formula & space group & system & theory & remark & computed E$_g$ [eV] \\
\hline
In3 Pd1 Ru2 Sc3 & #189 & (10-10)-oriented surface, t$_{film}$ = 13.2 Å & hybrid DFT (HSE06) & - & 0.0 \\
BaSr2In3Sn3H3 & R3 & - & r2SCAN0 & - & 1.6 \\
As4 Bi1 Ga8 P2 Sb1 & #121 & - & evGW@r2SCAN & - & 1.0 \\
Cs2MnBr6 & Fm-3m & (111) surface, 12.2 Å film & HISS & - & 1.6 \\
Ti4N5 & I4/m & - & DFT (r2SCAN) & - & 0.0 \\
Cs2CdAsH & P21/m & (100) surface, 7.2 Å film & N12-SX & - & 1.3 \\
HfSnPtSe6 & Cm & sheet, 1 layer & HSEsol & - & 1.5 \\
perovskite RbMnF$_3$ & #221 & - & DD-RSH-CAM & not the ground state & 8.2 \\
Co1 Ni1 Zr4 & #97 & (100)-oriented surface, t$_{film}$ = 9.5 Å & v2-sregTM & - & 0.0 \\
As2 Cr1 Cu1 Sr1 & #119 & (100)-oriented surface, t$_{film}$ = 4.0 Å & DFT-PBEsol & - & 0.0 \\
ordered AlP$_{0.8}$Sb$_{0.2}$ & #8 & (010)-oriented surface, t$_{film}$ = 4.0 Å & HSE12s & - & 2.7 \\
Ca1 Mg1 P1 Sb1 Sr1 & #36 & - & hybrid DFT (HSE06) & - & 1.5 \\
Cu2 Ni1 Sr1 & #160 & - & DFT-PBEsol & - & 0.0 \\
B3 C5 Ce3 U1 & #25 & - & hybrid DFT (HSE06) & - & 0.0 \\
Co2 Ni7 & #162 & (11-20)-oriented surface, t$_{film}$ = 8.5 Å & hybrid DFT (HSE06) & - & 0.0 \\
Eu1 Mg2 & - & (10-10)-oriented slab, ≈11 Å thick, Eu → Ca substitution at the outermost Eu sites & DFT (r2SCAN) & - & 0.0 \\